1. Ba6Rh2P (C2/m): r2SCAN+rVV10 electron occupation of the 5p subshell per barium atom 6.0, occupied Ba 5p band center relative to the Fermi level -14.13 eV, electron occupation of the 4d subshell per rhodium atom 9.1, occupied Rh 4d band center relative to the Fermi level -1.76 eV, electron occupation of the 3p subshell per phosphorus atom 4.9, occupied P 3p band center relative to the Fermi level -2.23 eV
2. Mo2CrPd8 (No. 12): r²SCAN mean atoms-in-molecules (AIM) basin volume for Mo 13.6 Å^3, mean atoms-in-molecules (AIM) basin volume for Cr 10.9 Å^3, mean atoms-in-molecules (AIM) basin volume for Pd 15.7 Å^3
3. TiNbCo2 (No. 123): r²SCAN imaginary part of the dielectric constant due to interband transitions at 0.5 eV 34, imaginary part of the dielectric constant due to interband transitions at 0.75 eV 31, imaginary part of the dielectric constant due to interband transitions at 1 eV 26, imaginary part of the dielectric constant due to interband transitions at 1.25 eV 22, imaginary part of the dielectric constant due to interband transitions at 1.5 eV 23, imaginary part of the dielectric constant due to interband transitions at 2 eV 22
4. La2AgPtO6 (No. 12): r²SCAN size of the spin moment per silver atom with spin-orbit interaction included 0.34 Bohr magnetons
5. Cm(NO3)(SO4)·3H2O (No. 11): r2SCAN+rVV10 electron effective mass along b 2.6 mₑ, a-axis electron effective mass 6.7 mₑ
6. Cu2Au (No. 62): r²SCAN resistivity–mean free path product along the worst axis 10.9 ×10⁻¹⁶ Ω m²
7. CsAgScCl5 (No. 15): r2SCAN+rVV10 effective mass of holes at 12° to the bc-plane normal 1.6 mₑ, hole mass along the b-axis 2.6 mₑ, hole mass 12° off the c-axis 4.3 mₑ
8. ZrRu6P4 (No. 187): r²SCAN average partial charge on zirconium by Bader partitioning 1.82 e, average partial charge on ruthenium by Bader partitioning -0.06 e, average partial charge on phosphorus by Bader partitioning -0.36 e
9. Mg30ZnNbO32 (No. 123): r²SCAN nearest-neighbour Mg–O distance 2.01 angstrom, nearest-neighbour Zn–O distance 2.01 angstrom, nearest-neighbour Nb–O distance 2.21 angstrom
10. Ba4Se3Br (No. 139): r2SCAN+rVV10 imaginary part of the dielectric constant due to interband transitions at 0.5 eV 2.6, imaginary part of the dielectric constant due to interband transitions at 0.75 eV 0.62, imaginary part of the dielectric constant due to interband transitions at 1 eV 0.24, imaginary part of the dielectric constant due to interband transitions at 1.25 eV 0.09, imaginary part of the dielectric constant due to interband transitions at 1.5 eV 0.08, imaginary part of the dielectric constant due to interband transitions at 2 eV 0.02
11. V3RuRh4 (Amm2): r²SCAN d ln M/d ln V 3.61, incompressibility K 256 GPa
12. YAgO2 (No. 194): r²SCAN average partial charge on silver by Bader partitioning 0.48 e, average partial charge on yttrium by Bader partitioning 2.23 e, average partial charge on oxygen by Bader partitioning -1.35 e